DFT results

Formula & System & Functional & Result \\
\hline
Zn and Ge co-doped wurtzite AlN (8.33% and 8.33% of cation sites, respectively) & cell and ions relaxed to zero stress, single Al₄₀Zn₄Ge₄N₄₈ SQS cell & r²SCAN+rVV10 & average Born effective charge of N perpendicular to the c axis -2.53 e; Z*33(N), mean, with axis 3 along c -2.68 e \\
Mg and Si co-doped wurtzite GaN (8.33% and 8.33% of cation sites, respectively) & (0001) film, equibiaxial strain 0%, one SQS realization, cell contents Ga₄₀Mg₄Si₄N₄₈ & r²SCAN+rVV10 & average Born effective charge of N perpendicular to the c axis -2.61 e; Z*33(N), mean, with axis 3 along c -2.74 e \\
Al₀.₇₅Sc₀.₂₅N (wurtzite), La content 8.33% of cation sites & (0001) film, equibiaxial strain 0%, one SQS realization, cell contents Al₃₂Sc₁₂La₄N₄₈ & r²SCAN+rVV10 & average Born effective charge of N perpendicular to the c axis -2.84 e; Z*33(N), mean, with axis 3 along c -2.98 e \\
wurtzite AlN with Mg on 25% of the cation sites and Ta on 12.5% of the cation sites & (0001) film at 0% biaxial strain, one quasi-random Al30Mg12Ta6N48 cell & r²SCAN+rVV10 & average Born effective charge of N perpendicular to the c axis -2.57 e; Z*33(N), mean, with axis 3 along c -2.77 e \\
Ca and Hf co-doped wurtzite AlN (8.33% and 8.33% of cation sites, respectively) & (0001) film, equibiaxial strain +3%, one SQS realization, cell contents Al₄₀Ca₄Hf₄N₄₈ & r²SCAN+rVV10 & average Born effective charge of N perpendicular to the c axis -2.63 e; Z*33(N), mean, with axis 3 along c -2.86 e \\
Zn and Ge co-doped wurtzite GaN (4.17% and 4.17% of cation sites, respectively) & cell and ions relaxed to zero stress, single Ga₄₄Zn₂Ge₂N₄₈ SQS cell & r²SCAN+rVV10 & average Born effective charge of N perpendicular to the c axis -2.63 e; Z*33(N), mean, with axis 3 along c -2.76 e \\
wurtzite Al0.75Sc0.25N with Ga on 50% of the cation sites & stress-free, one quasi-random Ga24Sc12Al12N48 cell & r²SCAN+rVV10 & average Born effective charge of N perpendicular to the c axis -2.75 e; Z*33(N), mean, with axis 3 along c -2.89 e \\
In and La co-doped wurtzite AlN (4.17% and 4.17% of cation sites, respectively) & cell and ions relaxed to zero stress, single Al₄₄In₂La₂N₄₈ SQS cell & r²SCAN+rVV10 & average Born effective charge of N perpendicular to the c axis -2.62 e; Z*33(N), mean, with axis 3 along c -2.76 e \\
Zn and Zr co-doped wurtzite GaN (12.5% and 12.5% of cation sites, respectively) & cell and ions relaxed to zero stress, single Ga₃₆Zn₆Zr₆N₄₈ SQS cell & r²SCAN+rVV10 & average Born effective charge of N perpendicular to the c axis -2.75 e; Z*33(N), mean, with axis 3 along c -2.92 e \\
Al₀.₇₅Sc₀.₂₅N (wurtzite), Y content 16.7% of cation sites & cell and ions relaxed to zero stress, single Al₂₈Sc₁₂Y₈N₄₈ SQS cell & r²SCAN+rVV10 & average Born effective charge of N perpendicular to the c axis -2.84 e; Z*33(N), mean, with axis 3 along c -2.98 e \\
Al₀.₆₇Sc₀.₃₃N (wurtzite), Ga content 25% of cation sites & cell and ions relaxed to zero stress, single Al₂₀Sc₁₆Ga₁₂N₄₈ SQS cell & r²SCAN+rVV10 & average Born effective charge of N perpendicular to the c axis -2.78 e; Z*33(N), mean, with axis 3 along c -2.93 e \\
wurtzite AlN with B on 8.33% of the cation sites and Gd on 8.33% of the cation sites & stress-free, one quasi-random Al40B4Gd4N48 cell & r²SCAN+rVV10 & average Born effective charge of N perpendicular to the c axis -2.61 e; Z*33(N), mean, with axis 3 along c -2.76 e \\
wurtzite Al0.75Sc0.25N with La on 16.7% of the cation sites & (0001) film at +1% biaxial strain, one quasi-random Al28Sc12La8N48 cell & r²SCAN+rVV10 & average Born effective charge of N perpendicular to the c axis -2.97 e; Z*33(N), mean, with axis 3 along c -3.09 e \\
Ca and Si co-doped wurtzite AlN (16.7% and 16.7% of cation sites, respectively) & (0001) film, equibiaxial strain 0%, one SQS realization, cell contents Al₃₂Ca₈Si₈N₄₈ & r²SCAN+rVV10 & average Born effective charge of N perpendicular to the c axis -2.61 e; Z*33(N), mean, with axis 3 along c -2.70 e \\
wurtzite Al₀.₆₇Sc₀.₃₃N with 2.08% Ca on the cation sublattice and 2.08% O on the anion sublattice & cell and ions relaxed to zero stress, single Al₃₁Sc₁₆CaN₄₇O SQS cell & r²SCAN+rVV10 & average Born effective charge of N perpendicular to the c axis -2.76 e; Z*33(N), mean, with axis 3 along c -2.92 e; average Born effective charge of O perpendicular to the c axis -2.28 e; Z*33(O), mean, with axis 3 along c -2.50 e \\
wurtzite AlN with Ca on 8.33% of the cation sites and Zr on 8.33% of the cation sites & (0001) film at -1% biaxial strain, one quasi-random Al40Ca4Zr4N48 cell & r²SCAN+rVV10 & average Born effective charge of N perpendicular to the c axis -2.65 e; Z*33(N), mean, with axis 3 along c -2.80 e \\